| Crystal | Symmetry | System | Theory | Remark | Sharvin conductance per unit width with E_F shifted by -0.2 eV [G₀/nm] | Sharvin conductance per unit width with E_F shifted by -0.1 eV [G₀/nm] | Sharvin conductance per unit width with E_F shifted by +0.1 eV [G₀/nm] | Sharvin conductance per unit width with E_F shifted by +0.2 eV [G₀/nm] |
|---|---|---|---|---|---|---|---|---|
| W | Im-3m | free-standing 0.45 nm thick (110) film, 2 atomic layers, 300 K, current along [001] | r²SCAN | not checked against measurements | 8.48 | 8.76 | 8.74 | 8.84 |